Calculated properties

At the rSCAN level, tetragonal Hf₂ZrTi₂N₅ in #139 (remark: doubtful: it includes the strain energy of another functional's geometry) shows a ΔHf of -2.0 eV per atom.
According to DFT (LDA), RhNi2Cu in Cmmm has a ΔHf of 0.0 eV per atom.
At the DFT-PBEsol level, monoclinic PbTeO₃ in #11 shows a ΔHf of -1.1 eV per atom.
According to PET-MAD-S 1.6 (machine-learned potential), orthorhombic KLiGe₂ in #44 (remark: doubtful: it relaxed to a cell whose proportions differ from the given one's by over 8%) has a ΔHf of 0.1 eV per atom.